DFT results

According to LAK on r2SCAN geometries, a Ga atom (neighbours O at 1.82, 1.83, 1.84 and 2.10 Å; nearest metal Ga at 2.83 Å; 2.32 Å from the defect) at an O vacancy (charge +1; the missing O was bonded to 3 Ga; nearest metals Ga at 1.9 Å, Ga at 2.3 Å, Zn at 2.8 Å, Ga at 3.0 Å and Zn at 3.4 Å) in amorphous oxide of Ga and Zn in the atomic ratio 1:1 (remark: not checked against measurements; a learned potential made the glass; the isotropic part lacks core polarization; this form is never the stable one in HSE06) has an isotropic average Tr(A)/3 of the ⁶⁹Ga hyperfine tensor of 48.1 MHz, a gallium-69 principal hyperfine value of least magnitude of 44.2 MHz, a ⁶⁹Ga hyperfine tensor eigenvalue of second-largest magnitude of 44.5 MHz and a largest-magnitude principal value of the ⁶⁹Ga hyperfine tensor of 55.7 MHz.

According to HSE06 on r2SCAN geometries, a Ga atom (neighbours O at 1.78, 1.85 and 1.89 Å; nearest metal Ga at 3.00 Å; 1.9 Å from the defect) with the most spin in its sphere at an O vacancy (charge +1; the missing O was bonded to 1 In, 1 Ga and 2 Zn; nearest metals Ga at 1.9 Å, Zn at 2.2 Å, Zn at 2.3 Å, In at 2.5 Å and Zn at 3.3 Å) in amorphous InGaZnO₄ (a-InGaZnO₄) (remark: not checked against measurements; a learned potential made the glass; it may ionize in a larger cell; this method's Ga and In couplings were 30 to 70% too small in two measured radicals; the isotropic part lacks core polarization; this form is never the stable one in HSE06) has an isotropic average Tr(A)/3 of the ⁶⁹Ga hyperfine tensor of 1636 MHz, a gallium-69 principal hyperfine value of least magnitude of 1572 MHz, a ⁶⁹Ga hyperfine tensor eigenvalue of second-largest magnitude of 1574 MHz and a largest-magnitude principal value of the ⁶⁹Ga hyperfine tensor of 1760 MHz.

At the LAK on r2SCAN geometries level, a Ga atom (neighbours O at 1.82, 1.82 and 1.90 Å; H at 1.98 Å; nearest metal Ga at 2.73 Å; 1.61 Å from the defect) at an O vacancy holding one H (charge 0; as H on metal; the missing O was bonded to 3 Ga and 1 Zn; nearest metals Ga at 1.6 Å, Ga at 1.9 Å, Ga at 2.3 Å, Zn at 2.7 Å and Ga at 3.4 Å) in amorphous Ga-Zn oxide (Ga:Zn = 5:1) (remark: not checked against measurements; a learned potential made the glass; the isotropic part lacks core polarization; this form is never the stable one in HSE06) shows an isotropic average Tr(A)/3 of the ⁶⁹Ga hyperfine tensor of 462 MHz, a gallium-69 principal hyperfine value of least magnitude of 422 MHz, a ⁶⁹Ga hyperfine tensor eigenvalue of second-largest magnitude of 428 MHz and a largest-magnitude principal value of the ⁶⁹Ga hyperfine tensor of 537 MHz.

At the HSE06 on r2SCAN geometries level, a Ga atom (neighbours O at 1.81, 1.81 and 1.81 Å; nearest metal Ga at 2.73 Å; 1.76 Å from the defect) at an O vacancy (charge +1; the missing O was bonded to 2 Ga and 1 Zn; nearest metals Ga at 1.6 Å, Ga at 1.8 Å, Zn at 2.5 Å, Ga at 3.4 Å and Zn at 3.5 Å) in amorphous multicomponent oxide with In, Ga and Zn cations in a mole ratio of 1:3:6 (remark: not checked against measurements; a learned potential made the glass; this method's Ga and In couplings were 30 to 70% too small in two measured radicals; the isotropic part lacks core polarization; this form is never the stable one in HSE06) shows an isotropic average Tr(A)/3 of the ⁶⁹Ga hyperfine tensor of 526 MHz, a gallium-69 principal hyperfine value of least magnitude of 469 MHz, a ⁶⁹Ga hyperfine tensor eigenvalue of second-largest magnitude of 469 MHz and a largest-magnitude principal value of the ⁶⁹Ga hyperfine tensor of 640 MHz.

At the r²SCAN level, a Ga atom (neighbours O at 1.79, 1.88 and 1.89 Å; nearest metal Ga at 2.73 Å; 2.04 Å from the defect) with the most spin in its sphere at an O vacancy (charge +1; the missing O was bonded to 3 Ga; nearest metals Ga at 1.8 Å, Ga at 2.0 Å, Ga at 2.2 Å, In at 3.3 Å and Ga at 3.4 Å) in amorphous oxide of In and Ga in the atomic ratio 1:2 (remark: not checked against measurements; a learned potential made the glass; this method's Ga and In couplings were 30 to 70% too small in two measured radicals; the isotropic part lacks core polarization; this form is never the stable one in HSE06) shows an isotropic average Tr(A)/3 of the ⁶⁹Ga hyperfine tensor of 1597 MHz, a gallium-69 principal hyperfine value of least magnitude of 1532 MHz, a ⁶⁹Ga hyperfine tensor eigenvalue of second-largest magnitude of 1535 MHz and a largest-magnitude principal value of the ⁶⁹Ga hyperfine tensor of 1724 MHz.

At the LAK on r2SCAN geometries level, a Ga atom (neighbours O at 1.81, 1.87, 1.90, 1.97 and 2.21 Å; nearest metal Ga at 2.81 Å; 4.44 Å from the defect) at an O vacancy (charge +1; the missing O was bonded to 3 Ga; nearest metals Ga at 1.7 Å, Ga at 2.3 Å, Ga at 3.1 Å, Ga at 3.3 Å and Ga at 3.6 Å) in amorphous Ga2O3 (remark: not checked against measurements; a learned potential made the glass; the isotropic part lacks core polarization; this form is never the stable one in HSE06) shows an isotropic average Tr(A)/3 of the ⁶⁹Ga hyperfine tensor of 51.5 MHz, a gallium-69 principal hyperfine value of least magnitude of 50.4 MHz, a ⁶⁹Ga hyperfine tensor eigenvalue of second-largest magnitude of 51.4 MHz and a largest-magnitude principal value of the ⁶⁹Ga hyperfine tensor of 52.7 MHz.

According to HSE06 on r2SCAN geometries, a Ga atom (neighbours O at 1.81, 1.82, 1.89 and 1.93 Å; nearest metal Ga at 2.98 Å; 4.7 Å from the defect) at an O vacancy (charge +1; the missing O was bonded to 2 Ga and 1 Zn; nearest metals Ga at 1.8 Å, Ga at 1.9 Å, Zn at 2.7 Å, Ga at 3.5 Å and Zn at 3.6 Å) in amorphous multicomponent oxide with In, Ga and Zn cations in a mole ratio of 1:3:2 (remark: not checked against measurements; a learned potential made the glass; this method's Ga and In couplings were 30 to 70% too small in two measured radicals; the isotropic part lacks core polarization; this form is never the stable one in HSE06) has an isotropic average Tr(A)/3 of the ⁶⁹Ga hyperfine tensor of 25.2 MHz, a gallium-69 principal hyperfine value of least magnitude of 23.2 MHz, a ⁶⁹Ga hyperfine tensor eigenvalue of second-largest magnitude of 23.7 MHz and a largest-magnitude principal value of the ⁶⁹Ga hyperfine tensor of 28.8 MHz.

At the r²SCAN level, a Ga atom (neighbours O at 1.82, 1.86 and 1.87 Å; nearest metal Ga at 2.80 Å; 1.78 Å from the defect) at an O vacancy holding one H (charge 0; as H on metal; the missing O was bonded to 2 Ga and 1 Zn; nearest metals Ga at 1.6 Å, Ga at 1.8 Å, Zn at 2.1 Å, Ga at 3.2 Å and Ga at 3.3 Å) in amorphous oxide of Ga and Zn in the atomic ratio 2:1 (remark: not checked against measurements; a learned potential made the glass; this method's Ga and In couplings were 30 to 70% too small in two measured radicals; the isotropic part lacks core polarization; this form is never the stable one in HSE06) shows an isotropic average Tr(A)/3 of the ⁶⁹Ga hyperfine tensor of 800 MHz, a gallium-69 principal hyperfine value of least magnitude of 747 MHz, a ⁶⁹Ga hyperfine tensor eigenvalue of second-largest magnitude of 749 MHz and a largest-magnitude principal value of the ⁶⁹Ga hyperfine tensor of 903 MHz.

At the r²SCAN level, a Ga atom (neighbours O at 1.83, 1.85, 1.87 and 1.87 Å; nearest metal Zn at 2.82 Å; 4.46 Å from the defect) at an O vacancy (charge +1; the missing O was bonded to 1 Ga and 3 Zn; nearest metals Ga at 1.6 Å, Zn at 2.0 Å, Zn at 2.2 Å, Zn at 2.3 Å and Zn at 3.2 Å) in amorphous oxide of Ga and Zn in the atomic ratio 1:2 (remark: not checked against measurements; a learned potential made the glass; this method's Ga and In couplings were 30 to 70% too small in two measured radicals; the isotropic part lacks core polarization; this form is never the stable one in HSE06) shows an isotropic average Tr(A)/3 of the ⁶⁹Ga hyperfine tensor of 79.8 MHz, a gallium-69 principal hyperfine value of least magnitude of 76.7 MHz, a ⁶⁹Ga hyperfine tensor eigenvalue of second-largest magnitude of 76.9 MHz and a largest-magnitude principal value of the ⁶⁹Ga hyperfine tensor of 85.8 MHz.

At the r²SCAN level, a Ga atom (neighbours O at 1.80, 1.86, 1.89, 1.90 and 2.17 Å; nearest metal Zn at 2.84 Å; 2.58 Å from the defect) at interstitial H (charge 0; as H on metal; nearest metals Zn at 1.8 Å, Ga at 2.6 Å, Ga at 2.7 Å, Ga at 2.9 Å and Zn at 3.1 Å) in amorphous multicomponent oxide with In, Ga and Zn cations in a mole ratio of 2:3:1 (remark: a learned potential made the glass; this method's Ga and In couplings were 30 to 70% too small in two measured radicals; the isotropic part lacks core polarization; this form is never the stable one in HSE06) shows an isotropic average Tr(A)/3 of the ⁶⁹Ga hyperfine tensor of -27.3 MHz, a gallium-69 principal hyperfine value of least magnitude of -26.5 MHz, a ⁶⁹Ga hyperfine tensor eigenvalue of second-largest magnitude of -27.5 MHz and a largest-magnitude principal value of the ⁶⁹Ga hyperfine tensor of -27.9 MHz.

According to HSE06 on r2SCAN geometries, a Ga atom (neighbours O at 1.90, 1.92, 1.94 and 2.07 Å; nearest metal Ga at 2.84 Å; 1.86 Å from the defect) with the most spin in its sphere at an O vacancy (charge +1; the missing O was bonded to 3 In and 1 Ga; nearest metals Ga at 1.9 Å, In at 2.3 Å, In at 2.6 Å, In at 2.6 Å and Ga at 3.2 Å) in amorphous multicomponent oxide with In, Ga and Zn cations in a mole ratio of 1:4:1 (remark: not checked against measurements; a learned potential made the glass; this method's Ga and In couplings were 30 to 70% too small in two measured radicals; the isotropic part lacks core polarization; this form is never the stable one in HSE06) has an isotropic average Tr(A)/3 of the ⁶⁹Ga hyperfine tensor of 1389 MHz, a gallium-69 principal hyperfine value of least magnitude of 1348 MHz, a ⁶⁹Ga hyperfine tensor eigenvalue of second-largest magnitude of 1350 MHz and a largest-magnitude principal value of the ⁶⁹Ga hyperfine tensor of 1468 MHz.

At the LAK on r2SCAN geometries level, a Ga atom (neighbours O at 1.80, 1.82, 1.85 and 1.89 Å; nearest metal Zn at 2.84 Å; 2.59 Å from the defect) at interstitial H (charge 0; as H on metal; nearest metals Zn at 1.9 Å, In at 2.0 Å, Ga at 2.6 Å, In at 2.9 Å and Zn at 3.0 Å) in amorphous In-Ga-Zn oxide (In:Ga:Zn = 3:1:2) (remark: a learned potential made the glass; the structure isn't a minimum in HSE06; the isotropic part lacks core polarization; this form is never the stable one in HSE06) shows an isotropic average Tr(A)/3 of the ⁶⁹Ga hyperfine tensor of -34.8 MHz, a gallium-69 principal hyperfine value of least magnitude of -33.0 MHz, a ⁶⁹Ga hyperfine tensor eigenvalue of second-largest magnitude of -34.9 MHz and a largest-magnitude principal value of the ⁶⁹Ga hyperfine tensor of -36.6 MHz.

At the LAK on r2SCAN geometries level, a Ga atom (neighbours O at 1.88, 1.91 and 1.96 Å; nearest metal Zn at 2.94 Å; 1.93 Å from the defect) with the most spin in its sphere at an O vacancy (charge +1; the missing O was bonded to 1 In, 1 Ga and 1 Zn; nearest metals Ga at 1.9 Å, Zn at 2.0 Å, In at 2.9 Å, Ga at 3.1 Å and Ga at 3.2 Å) in amorphous multicomponent oxide with In, Ga and Zn cations in a mole ratio of 1:2:1 (remark: not checked against measurements; a learned potential made the glass; the isotropic part lacks core polarization; this form is never the stable one in HSE06) shows an isotropic average Tr(A)/3 of the ⁶⁹Ga hyperfine tensor of 2359 MHz, a gallium-69 principal hyperfine value of least magnitude of 2288 MHz, a ⁶⁹Ga hyperfine tensor eigenvalue of second-largest magnitude of 2288 MHz and a largest-magnitude principal value of the ⁶⁹Ga hyperfine tensor of 2501 MHz.

At the LAK on r2SCAN geometries level, a Ga atom (neighbours O at 1.82, 1.84 and 1.92 Å; nearest metal Zn at 2.62 Å; 2.21 Å from the defect) with the most spin in its sphere at an O vacancy holding one H (charge 0; as H on metal; the missing O was bonded to 2 Ga and 2 Zn; nearest metals Zn at 1.4 Å, Ga at 1.9 Å, Ga at 2.3 Å, Zn at 2.6 Å and Zn at 3.0 Å) in amorphous multicomponent oxide with In, Ga and Zn cations in a mole ratio of 1:1:4 (remark: not checked against measurements; a learned potential made the glass; the isotropic part lacks core polarization; this form is never the stable one in HSE06) shows an isotropic average Tr(A)/3 of the ⁶⁹Ga hyperfine tensor of 1222 MHz, a gallium-69 principal hyperfine value of least magnitude of 1157 MHz, a ⁶⁹Ga hyperfine tensor eigenvalue of second-largest magnitude of 1161 MHz and a largest-magnitude principal value of the ⁶⁹Ga hyperfine tensor of 1350 MHz.

At the LAK on r2SCAN geometries level, a Ga atom (neighbours O at 1.84, 1.88, 1.99, 1.99 and 2.05 Å; nearest metal Ga at 2.78 Å; 4.8 Å from the defect) at an O vacancy (charge +1; the missing O was bonded to 3 Ga; nearest metals Ga at 1.8 Å, Ga at 1.8 Å, Ga at 2.0 Å, Ga at 3.3 Å and Ga at 3.5 Å) in amorphous oxide of In and Ga in the atomic ratio 1:5 (remark: not checked against measurements; a learned potential made the glass; the isotropic part lacks core polarization; this form is never the stable one in HSE06) shows an isotropic average Tr(A)/3 of the ⁶⁹Ga hyperfine tensor of 37.9 MHz, a gallium-69 principal hyperfine value of least magnitude of 34.6 MHz, a ⁶⁹Ga hyperfine tensor eigenvalue of second-largest magnitude of 34.8 MHz and a largest-magnitude principal value of the ⁶⁹Ga hyperfine tensor of 44.3 MHz.